Task: estimate the WC result for the (10-10) surface of Sc4Rh2CuZn in R-3m (3.9 Å film) (remark: doubtful: it includes the strain energy of another functional's geometry).
Answer: surface energy σ 1.75 J m⁻²

Task: estimate the r2SCAN result for the (100) surface of CrIr2Rh in Ama2 (8.5 Å film).
Answer: calculated energy band gap 0.00 eV

As measured, ZnTe (F-43m) has a band gap of 2.2 eV (approximate).
Q: What does B1WC give for ZnTe (zinc telluride) in F4̄3m, cubic?
A: The calculated widest gap in the density of states around E_F is 2.175 eV and the calculated HOMO-LUMO energy gap ΔE_HL is 2.175 eV.

Q: What does r²SCAN+rVV10 give for Al₃AsSb₂ in I4̄m2, tetragonal?
A: The effective mass of electrons is 0.20 m0.

Q: What does PBEsol give for a Zn-on-Al substitution (ZnAl) in Fe₂AlB₂ MAB phase (dopant: Zn, 20%)?
A: The D(E) averaged from about 0.4 eV below to about 0.4 eV above E_F is 0.496 states/eV per atom, the spin polarization P close to the Fermi level is -4.30 %, the total magnetization of the cell is 12.08 Bohr magnetons and the maximum atom-resolved spin moment is 1.231 Bohr magnetons.

Task: estimate the PBEsol result for a neutral Ga-on-Sb antisite in Ga3AlP2Sb2 in C2 (32-atom cell, from the pure elements) (remark: doubtful).
Answer: formation energy 1.52 eV

Task: estimate the r2SCAN result for a Pb-on-Ir substitution (PbIr) in LaIrSiN in P4/nmm, tetragonal (1/8 substitution).
Answer: D(E) averaged from about 0.4 eV below to about 0.4 eV above E_F 0.323 states/eV per atom

Q: What does HSE06 give for CrPt4Ni3 in C2/m?
A: The D(E) averaged from about 0.4 eV below to about 0.4 eV above E_F is 0.356 states/eV per atom, the spin polarization P close to the Fermi level is -25.95 % and the maximum atom-resolved spin moment is 3.191 Bohr magnetons.

Q: What does MS2 give for a neutral Ti-on-Ta antisite in HfTi2TaN4 in Pmm2 (32-atom cell)?
A: The D(E) averaged from about 0.4 eV below to about 0.4 eV above E_F is 0.393 states/eV per atom.

Q: What does r2SCAN give for Hf substituting for La in MgLa2MoO6 in R-3 (1 in 6)?
A: The unit cell dimension a is 5.628 Å, the cell length c is 13.71 Å, the mean distance between the dopant and its 3 nearest neighbours is 2.071 Å and the relative variation of the volume per atom is -0.104 %.

Task: estimate the r2SCAN result for Li₄Sr₂AsPH₂ in Amm2, orthorhombic.
Answer: longitudinal sound velocity v_l (polycrystalline) 5.229 km/s, v_t (polycrystal) 3.244 km/s and Debye temperature derived from elastic moduli 415.6 K

Q: What does r2SCAN give for a neutral Ge vacancy (4-fold site) in Ba2Zn4InGe3 in P-4m2 (30-atom cell)?
A: The mean outward relaxation of the nearest neighbours around the defect is 0.107 Å and the largest atomic shift in the host crystal is 0.168 Å.

Task: estimate the PBEsol result for a Pb-on-Li substitution (PbLi) (site 1 of 3) in Li₂PtO₃ (lithium platinate) in C2/m, monoclinic (1/12 substitution).
Answer: substitution energy E_sub 4.48 eV

Q: What does v2-sregTM give for Al₂TeSeS₃ in Cm, monoclinic?
A: The calculated energy band gap is 1.30 eV.

Task: estimate the HISS+SOC result for the (110) surface of Y₂SbTe in P4/mmm, tetragonal (film thickness 9.2 Å) (remark: doubtful: it includes the strain energy of another functional's geometry).
Answer: surface energy σ 0.51 J m⁻²

Q: What does r²SCAN+rVV10 give for a Pb-on-Bi substitution (PbBi) in BaCuBiTe₃ in P1̄, triclinic (1/6 substitution) (remark: doubtful: it includes the strain energy of another functional's geometry)?
A: The substitution energy E_sub is -0.38 eV.